Simulation summary

r²SCAN+rVV10 gives a surface N atom (bonded to 2 H and 2 Si; donating 2 H bonds to O; 1.3 Å below the adsorbate-free surface's top heavy atom) beside intact adsorbed AlCl3 on β-Si3N4(0001) with 6.0 OH and 6.0 NH per nm² (coverage 0.67 per nm²) (remark: the surface is metastable, as it has a lower form; a bond of the surface opens) a shortest bond length N-H of 1.03 Å, a longest bond length N-H of 1.04 Å, a shortest bond length N-Si of 1.82 Å, a longest bond length N-Si of 1.83 Å and a shortest hydrogen-bond length from H to its acceptor (donated to O) of 1.77 Å.